sapphire (Al2O3), substitutional C impurity at the O site paired with a substitutional Ga impurity at the Al site, lowest-energy structure taken separately for each charge
functional: DD-r2SCAN
remark: the supercell may bias an open shell's anisotropy; not checked against measurements
slope of the formation energy with tensile biaxial strain in the (001) plane (charge -1, Fermi level at the valence band top): -358 meV/%
slope of the formation energy with tensile strain under uniaxial stress along [100] (charge -1, Fermi level at the valence band top, minimum over orientations): -149 meV/%
slope of the formation energy with tensile strain under uniaxial stress along [100] (charge -1, Fermi level at the valence band top, maximum over orientations): -105 meV/%

monoclinic HfO2 (P21/c), Sr on Hf's site next to a vacancy of O, in its lowest form at each charge
functional: DD-r2SCAN
remark: the supercell may bias an open shell's anisotropy; not checked against measurements
slope of the formation energy with tensile biaxial strain in the (001) plane (charge -1, Fermi level at the valence band top): -194 meV/%
slope of the formation energy with tensile strain under uniaxial stress along [100] (charge -1, Fermi level at the valence band top): -81 meV/%

low quartz (SiO2), substitutional C impurity at the O site paired with a substitutional C impurity at the Si site, lowest-energy structure taken separately for each charge
functional: HSE06
remark: the supercell may bias an open shell's anisotropy; not checked against measurements
slope of the formation energy with tensile biaxial strain in the (001) plane (charge +1, Fermi level at the valence band top): 207 meV/%
slope of the formation energy with tensile strain under uniaxial stress along [100] (charge +1, Fermi level at the valence band top, minimum over orientations): 63 meV/%
slope of the formation energy with tensile strain under uniaxial stress along [100] (charge +1, Fermi level at the valence band top, maximum over orientations): 170 meV/%